Calculated properties

Crystal; Symmetry; Case; Method; Calculated VBM–CBM gap [eV]
TiW2CrN4; P3m1; P3m1 order with 9% unlike pairs; hybrid DFT (HSE06); 0.00
Cd3Hg2S5; Imm2, #44; -; GW (G0W0 from r2SCAN); 1.12
Hf6InBi; Pm-3, #200; -; HSE12s; 0.00
CaIrPb2; Cmcm, #63; -; HSEsol; 0.00